Simulation summary

AlGaO$_{6}$W (space group P-42$_{1}$m, tetragonal) was studied in PET-MAD-S 1.6 (machine-learned potential), where its frequency of the lowest Γ-point optical mode (negative values denote imaginary frequencies) equals 71.20 cm^-1. Within SevenNet-0+D3(BJ) (machine-learned potential), AsIn$_{2}$P (space group R3m, rhombohedral) is found to have a frequency of the lowest Γ-point optical mode (negative values denote imaginary frequencies) of 54.25 cm^-1. InH2F (space group P4/mmm) was studied in PET-MAD-S 1.6 (machine-learned potential), where its frequency of the lowest Γ-point optical mode (negative values denote imaginary frequencies) equals 79.92 cm^-1. Within PBE+D3(BJ), HfTiS4 (space group P2/m) (+0.75% shear strain between [010] and [001]) is found to have a frequency of the lowest Γ-point optical mode (negative values denote imaginary frequencies) of -76.67 cm^-1. Within PET-OMat-S (machine-learned potential), Cd$_{2}$SeTe (space group P3m1, trigonal) is found to have a frequency of the lowest Γ-point optical mode (negative values denote imaginary frequencies) of 31.52 cm^-1. Within Tersoff (force field), GeSi$_{3}$ (space group R3m, rhombohedral) (biaxial ε$_{∥}$ = +2%, (0001) plane) is found to have a frequency of the lowest Γ-point optical mode (negative values denote imaginary frequencies) of 139.3 cm^-1. Within PET-OMat-S (machine-learned potential), Fe$_{2}$O$_{6}$PbTi (space group R3, rhombohedral) is found to have a frequency of the lowest Γ-point optical mode (negative values denote imaginary frequencies) of 80.22 cm^-1. Within PBEsol+D3(BJ), Se (space group P3$_{1}$21, trigonal) is found to have a frequency of the lowest Γ-point optical mode (negative values denote imaginary frequencies) of 138.2 cm^-1.